DFT results

crystal, symmetry, functional, formation energy from the elements [eV/atom]
Ba2PdPtGe6, No. 38, HSE06, -0.65
Zr3Rh2PdAl3, P-62m, r²SCAN, -0.90
Au4In7Pd, No. 215, AM05, -0.19
ZrNbSe2Te2, No. 10, HSE06+D3(BJ), -0.98
Ti2Ru4RhAl3, P4mm, PBEsol, -0.79
V4LiCuC2, No. 187, SOGGA11, -0.35
B19 MoIr, No. 51, r²SCAN, -0.34
Ta4Ni3, P6/mmm, r²SCAN, -0.21